Computed values

## Sr2Ag2ZrS5 (C2/m)
DFT-r2SCAN results
G: 31 GPa
Young's modulus: 80 GPa

## monoclinic Mg₂Sn₂AsP₃(301̄) surface (C2)
r2SCAN+rVV10 results
ionisation energy: 5.36 eV

## triclinic Li₄Ni₃Ti₃Nb₂O₁₆ (P1)
r2SCAN+U results
atomic volume: 10.8 Å³/atom

## orthorhombic AgZnGaTe₃ (C222₁), temperature: 300, mass of: Te, mass: 32.1
Boltzmann equation in the hybrid HSE06, with Te's mass set to 32.1 results
relative coherence contribution to the lattice thermal conductivity at room temperature (BTE, HSE06, mass of one element modified): 2.70 %
Γ_4ph/Γ_total of heat-carrying modes (300 K, BTE, HSE06, modified mass for one element): 21.5 %
MFP above which phonons carry half of the heat at room temperature (HSE06 Boltzmann transport, mass of one element altered): 143.5 nm
a-axis phonon thermal conductivity κph at room temperature from HSE06 Boltzmann transport with one element's mass artificially changed: 3.66 W/(m·K)
lattice thermal conductivity along the b axis at room temperature from the Boltzmann transport equation in HSE06 with the atomic mass of one element changed: 3.44 W/(m·K)
HSE06 phonon thermal conductivity in the c direction at room temperature from the Boltzmann transport equation with the mass of one atomic species changed: 3.99 W/(m·K)

## Ga4Sb3P (P-43m), temperature: 300, mass of: P, mass: 121.8
Boltzmann equation in r2SCAN+rVV10, with P's mass set to 121.8 results
average lattice thermal conductivity at room temperature (BTE, r2SCAN) with the atomic mass of one element changed: 27.59 W/(m·K)
largest principal value of the r2SCAN BTE lattice thermal conductivity tensor at room temperature with the mass of one element artificially altered: 27.59 W/(m·K)
smallest principal component of the lattice thermal conductivity tensor at room temperature from the Boltzmann transport equation with r²SCAN and a modified mass for one element: 27.59 W/(m·K)
ratio of κph along the most conductive direction to that along the least conductive at room temperature with one element assigned a different mass (Boltzmann transport, r²SCAN meta-GGA): 1.00
direction-averaged κL at room temperature without isotope scattering (r2SCAN phonon BTE, modified atomic mass for one element): 28.07 W/(m·K)
mean fractional linewidth ⟨Γ/ω⟩ at room temperature from the phonon BTE (r2SCAN, one element assigned a different mass): 0.51 %

## CuAu-ordered CuGaS2 (P-4m2)
derived from AMSET without the carriers' screening of phonons (r2SCAN's bands fitted to HSE06's, with spin-orbit coupling), and from the phonons' Boltzmann equation (r2SCAN) results
figure of merit zT at 600 K and optimal electron doping, with κl scaled from its 300 K value: 0.063

## orthorhombic WCoSi (Pnma)
DFT-r2SCAN results
density ρ: 12.13 g/cm^3
E_hull (compound itself excluded from the hull): 85 meV atom⁻¹
atomization energy per atom: 6.09 eV atom⁻¹
total density of states (TDOS) at EF: 0.47 per eV per atom

## orthorhombic ordered Hg₀.₂₅Zn₀.₇₅S (Pmn2₁)
DFT-HSE06 results
formation energy per atom: -0.78 eV atom⁻¹

## monoclinic ZrVO₄ (C2/m)
r2SCAN+U results
G: 49 GPa
Young's modulus: 131 GPa

## α-SnTe
r2SCAN+rVV10, Reuss's bound at 300 K results
r2SCAN+rVV10 bulk modulus (Reuss average) at room temperature: 34.7 GPa
measured: SnTe (NaCl type, Fm-3m): bulk modulus = 42 GPa (mean cation polyhedral modulus, equals crystal's by symmetry)

## melilite-type Ba₂ZnGe₂O₇
r2SCAN+U results
formation energy per atom: -2.47 eV atom⁻¹

## tetragonal PrZnSbO (P4/nmm)
r2SCAN, from the elastic constants results
longitudinal elastic wave velocity of the polycrystalline aggregate: 3.95 km s⁻¹
polycrystalline transverse sound velocity: 2.02 km s⁻¹
Debye temperature θD calculated from elastic constants: 235 K

## tetragonal Sc₅GeS₄ (I4/m)
DFT-r2SCAN results
net magnetic moment μ: 0.00 μB/atom

## tetragonal Zr₅Au₃ (P4/mmm)
DFT-r2SCAN results
atomic volume: 20.8 Å³/atom

## rhombohedral CrGeSe₃ (R3̄)
DFT-HSE06 results
calculated bandgap: 1.57 eV

## orthorhombic CaNbO₃(012) surface (Pnma)
DFT-r2SCAN results
remark: perhaps lowered by a distortion
surface formation energy: 1.29 J/m²

## tetragonal Ba₂HfO₄ (I4/mmm)
an optimally tuned hybrid (PBE-based) results
tuned percentage of short-range HF exchange: 24.1 %
spread of the Wannier function used for tuning: 1.62 Å²

## AgGa5S8 (P-4)
r2SCAN, on the structure from HSE06, of the electrons alone, at long wavelengths results
r2SCAN refractive index: 2.452
r2SCAN birefringence: 0.035

## monoclinic Zr₄N₅(001) surface (C2/m)
DFT-r2SCAN results
work function φ: 3.36 eV

## stannite-type CuZn₂InSe₄
r2SCAN+rVV10 results
K0: 66 GPa

## C1b MnNiSb
DFT-r2SCAN results
G: 57 GPa
Young's modulus: 145 GPa

## α-As₂Te₃
an independent-particle absorption spectrum (r2SCAN+rVV10, shifted to G0W0's gap) results
long-wavelength birefringence in the independent-particle approximation: 1.426
polarization anisotropy of the absorption onset: 0.20 eV
independent-particle refractive index in the long-wavelength limit: 5.44
ε∞ (IPA): 29.63
maximum theoretical power conversion efficiency (PCE) of a solar absorber layer 100 nm thick: 20.7 %
calculated absorption onset offset E_onset − Eg: 0.10 eV
measured: As2Te3 (phase not stated): refractive index = 3.8 (film, wavelength 1-8 um)

## tetragonal SrZnBr₄ (I4₁/a)
DFT-HSE06 results
calculated smallest valence-to-conduction band separation at the same k-point: 4.63 eV

## ZrMoAl6 (P4/mmm), (111) surface
DFT-r2SCAN results
surface formation energy: 1.63 J/m²

## monoclinic ordered Ta₀.₅Nb₀.₅C (C2/m)
r2SCAN, from the optical spectrum results
plasma frequency of the conduction electrons: 7.48 eV

## tetragonal GeSe₂ (I4̄2d), carriers: holes
DFT-HSE06 results
HSE06 hole effective mass along the lightest direction: 0.50 m₀
largest eigenvalue of the HSE06 hole effective mass tensor: 1.01 m₀
assured HSE06 hole DOS effective mass: 0.72 m₀
valence band complexity factor Nv*K* from HSE06: 0.9
assured hole Fermi surface complexity factor (HSE06): 0.9
smallest HSE06-calculated vertical energy distance from the hole band to the next band near the VB edge: 0.29 eV

## double perovskite Ba₂MgMoO₆
r2SCAN+rVV10 results
atomic volume: 13.1 Å³/atom

## rhombohedral CuSiAsS (R3m)
DFT-HSE06 results
highest zone-centre vibrational wavenumber from HSE06, excluding the LO shift: 579 cm^-1
band strength A of the most intense infrared absorption with the HSE06 hybrid functional: 403 km/mol per formula unit
HSE06 total integrated infrared absorption intensity per unit volume: 10.54 km/mol per Å³
fraction of the total IR intensity in the strongest line (HSE06): 50 %
HSE06 frequency of the most intense IR mode: 378 cm^-1

## tetragonal MgGa₂S₄ (I4̄), temperature: 300, mass of: S, mass: 79.0
Boltzmann equation in r2SCAN+rVV10, with S's mass set to 79 results
average lattice thermal conductivity at room temperature (BTE, r2SCAN) with the atomic mass of one element changed: 8.37 W/(m·K)
largest principal value of the r2SCAN BTE lattice thermal conductivity tensor at room temperature with the mass of one element artificially altered: 10.69 W/(m·K)
smallest principal component of the lattice thermal conductivity tensor at room temperature from the Boltzmann transport equation with r²SCAN and a modified mass for one element: 7.21 W/(m·K)
ratio of κph along the most conductive direction to that along the least conductive at room temperature with one element assigned a different mass (Boltzmann transport, r²SCAN meta-GGA): 1.48
direction-averaged κL at room temperature without isotope scattering (r2SCAN phonon BTE, modified atomic mass for one element): 8.51 W/(m·K)
mean fractional linewidth ⟨Γ/ω⟩ at room temperature from the phonon BTE (r2SCAN, one element assigned a different mass): 0.70 %

## orthorhombic HfSnO₄ (Pmma), bands: hse06, direction: fastest, kelvin: 300, field: 300, length: 50
ensemble Monte Carlo (on r2SCAN's valleys corrected by HSE06) results
peak drift velocity vp of electrons: 2.28 10⁷ cm/s
field E at which electron vd reaches 90% of v_max: 470 kV/cm
field Ep at the maximum of the electron velocity-field characteristic: 670 kV/cm
drop in electron drift velocity from its peak to its value at twice the peak field: 26 %
electron drift velocity under an applied field of 300 kV/cm: 1.65 10⁷ cm/s
average energy per electron in an electric field of 300 kV/cm: 0.088 eV

## tetragonal Cu₃SiTe₄(101) surface (I4̄2m)
r2SCAN+rVV10 results
work function φ: 5.08 eV

## L21 Ni₂MnSi(311) surface
DFT-r2SCAN results
remark: perhaps lowered by a distortion
surface formation energy: 1.93 J/m²